a single Co adatom at an A step (with a square microfacet) of Ru(0001) by transition-state theory on r²SCAN+rVV10 with PBEsol's prefactor (remark: this method missed its lab check on barriers; the program warned about an electronic state; the slab's magnetism may be an artefact; the prefactor is assumed, and may be tenfold off) => single-path rate of adatom descent at the step via atomic exchange at 25 °C 160 s⁻¹, single-path rate of adatom descent at the step via atomic exchange at 100 °C 19000 s⁻¹, single-path rate of adatom descent at the step via atomic exchange at 250 °C 4.5e+06 s⁻¹, single-path rate of adatom descent at the step via atomic exchange at 400 °C 9.2e+07 s⁻¹